DFT results

Ta [Im-3m, no. 229], Te_{Ta} by PBEsol + defect scattering theory -> residual resistivity per atomic percent in the dilute limit 6.30 μΩ cm per at.%
substitutional rhodium on an ruthenium site in a-Ru72B28, arithmetic mean over sites by r2SCAN (remark: this method missed its lab check; a learned potential made the glass; sites were chosen for an easy hop of the host's atom) -> vacancy-hop activation energy relative to Ru self-diffusion (migration barrier difference minus binding energy) -0.31 eV
Br + I system (two neutral atoms in free space), lowest-lying state found, measured from the free-atom dissociation limit by scalar-relativistic LDA (remark: not checked against measurements) -> interaction potential at an internuclear distance of 2.2 Å -2.377 eV, interaction potential at an internuclear distance of 2.4 Å -3.013 eV
interstitial H near the interface of SiO2 on Si0.75Ge0.25(001) strained to Si, amorphous SiO2 layer, 5.6 Å away from interface 1, bonded to 1 oxygen when the charge is +1 and to 1 silicon when it is -1 by HSE06 (remark: one site in one model; its depth differs with its charge; this method missed its lab check) -> defect transition level (+1/-1) above EV of Si0.75Ge0.25 0.70 eV, (+1/-1) charge transition level below the CBM of Si0.75Ge0.25 0.21 eV, Et − Ev (+1/-1), a-SiO2 4.78 eV, EC − Et (+1/-1, a-SiO2) 2.70 eV
solid-phase Ta4F20, molecular crystal, space group C2/m, Z = 1 in the primitive cell by rev-vdW-DF2 -> density 5.277 g/cm3, unique-axis cell parameter 14.474 angstrom, lowest Γ-point optical phonon wavenumber 37 1/cm
layered hexagonal phase of GaN with an yttrium cation fraction of 33.3%, constrained to stay flat, in-plane cell vectors of the wurtzite phase's (0001) plane scaled by 0% biaxial strain, one special quasi-random Ga32Y16N48 cell by LDA (remark: not checked against measurements) -> energy referenced to the wurtzite film 322.5 meV per formula unit
amorphous Ga-Zn oxide (Ga:Zn = 1:5), O atom (bonded to 1 Ga and 2 Zn; 3.67 Å from the defect) at an O vacancy (charge +2; the missing O was bonded to 1 Ga and 3 Zn; nearest metals Zn at 2.3 Å, Zn at 2.4 Å, Ga at 2.7 Å, Zn at 2.7 Å and Zn at 3.2 Å) by r2SCAN (remark: such values missed their lab check; a learned potential made the glass) -> nuclear quadrupole coupling constant C_Q of ¹⁷O -5.02 MHz, asymmetry parameter of the nuclear quadrupole interaction 0.89
dissociation of gas-phase POI⁺ into PI⁺ and O by ωB97M-V//ωB97X-D3(BJ) (remark: not checked against measurements) -> energy of dissociation at 0 K 5.38 eV